DFT results

- Pb4C3Ge (P-43m): DFT (LDA) average DOS within approximately ±0.2 eV of the Fermi level 0.162 states/eV per atom, arithmetic mean of the Voigt and Reuss shear moduli 36.46 GPa, VRH Young's modulus 94.67 GPa, elastic constant C11 113.1 GPa, elastic constant C12 60.76 GPa, elastic constant C44 45.54 GPa
- GeIrNiSi (Pmc2₁), +1.2% strain applied along the [001] axis: DFT-r2SCAN (remark: doubtful) strain energy Es 1.420 meV atom⁻¹
- Hg₃S₂Te (C2), P1 chemical order, 27% hetero-pairs: PBE+D3(BJ) energy relative to the C2 ordering with 27% unlike pairs 0.000 meV atom⁻¹
- CoCuPt (P3m1), biaxial ε∥ = -0.8%, (0001) plane: DFT (LDA) total magnetic moment per atom 0.60 μ_B/atom